DFT results

In2Ni3Sb2 in C2/m by PET-OMat-S (machine-learned potential) => bulk modulus 92 GPa
Bi2Sb2SeTe5, neutral Bi vacancy (next to 2 Se and 4 Te) in a sheet, 20-atom cell by DFT (r2SCAN) (remark: doubtful) => work function 5.20 eV
HfCdO3 in C2/m by DFT-PBEsol => heat of formation -2.46 eV/atom
LiMgH3 in R3c, (11-20) surface, 5.0 Å film by DFT (r2SCAN) => electron affinity (EA) 1.96 eV
IrRu in R-3m by DFT-PBE => a-axis length 2.715 Å, cell parameter along the c axis 26.62 Å, mass per unit volume 17.20 g cm⁻³, average nearest-neighbor distance ⟨d_NN⟩ 2.690 Å, shortest nearest-neighbor distance 2.671 Å
Ni4Mo in I4/m, (110) facet, 8.1 Å film by DFT (LDA) => work function 4.58 eV
MoO3-II in P2_1/m, freestanding sheet, 2 layers by rVV10 => electron affinity (EA) 6.76 eV [experiment: MoO3 (Pnma): electron affinity 6.4 eV]
vacancy-ordered double perovskite TiRb2Cl6 in Fm-3m, (111) facet, 17.7 Å film by DFT-PBE => electron affinity (EA) 4.49 eV
hexagonal Ge2Sb2Te5 in P-3m1, neutral Ge interstitial, 36-atom cell by rev-vdW-DF2 => calculated electronic gap between occupied and empty levels 0.000 eV
SnBaO2 in P2_1/c, (010) facet, 5.5 Å film by DFT-PBEsol => average nearest-neighbor distance ⟨d_NN⟩ 2.183 Å, vertical distance between the film's topmost and bottommost nuclei 2.802 Å, shortest nearest-neighbor distance 2.060 Å
BP in P6_3/mmc, freestanding sheet, 1 layer by rev-vdW-DF2 => ionization potential 5.25 eV
Al2PtIr in P4/mmm, neutral Al antisite on the Pt site, 32-atom cell, from the pure elements by DFT (LDA) (remark: doubtful: it includes the strain energy of another functional's geometry) => energy of formation 1.85 eV
InGaS3 in Cm, (010) surface, 5.8 Å film by PBE+D3 (remark: doubtful: it includes the strain energy of another functional's geometry) => γ_surf 0.54 J/m2
Cu2Th in P6/mmm, (11-20) facet, 10.8 Å film by DFT-PBEsol => calculated E_gap 0.00 eV
Al4Cu3 in C2/m, (100) facet, 4.3 Å film by EAM (force field) => γ_surf 1.18 J/m2
Cu, (110) facet, 7.5 Å film by DFT-PBEsol => average nearest-neighbor distance ⟨d_NN⟩ 2.458 Å, vertical distance between the film's topmost and bottommost nuclei 6.139 Å, shortest nearest-neighbor distance 2.456 Å
GeSi2N4 in Pm, neutral N vacancy (site 1 of 8), 28-atom cell by WC => total spin moment per cell 0.998 Bohr magnetons, maximum local spin moment 0.327 Bohr magnetons
HfTaS2Te2 in P2/m, sheet, 2 layers by PBE+D3(BJ) => energy of cleavage 0.57 J/m2
ordered Ta0.5Nb0.5C in P4/mmm, (110) facet, 6.6 Å film by DFT (r2SCAN) (remark: doubtful) => density of electronic states g(E) within roughly 0.2 eV on either side of the Fermi level 0.374 states/eV per atom
ZrHfO4 in Pc by DFT-PBEsol => volume per atom 11.5 Å³ per atom
NiCuSrAs2 in I-4m2 by PET-OMat-S (machine-learned potential) => elastic modulus C44 33.98 GPa
ScLuGe2O7 in C2 by MACE-MPA-0 (machine-learned potential) => Voigt–Reuss–Hill shear modulus 51.26 GPa, VRH Young's modulus 137.1 GPa, largest normal-mode wavenumber at the simulation cell's Brillouin-zone center 876.2 cm⁻¹, Hill-averaged Poisson ratio 0.337, aggregate compressional wave velocity V_P 6.183 km/s, S-wave velocity of the polycrystalline material 3.068 km/s
AlGaScYN4 in P2/m by LAK => m_h* (harmonic average over directions) 0.358 m_0
MgZnO2 in P-6m2, N substituting for O (next to 3 Mg and 2 Zn), 6.25% N by DFT-PBE => total spin moment per cell 1 Bohr magnetons, maximum local spin moment 0.468 Bohr magnetons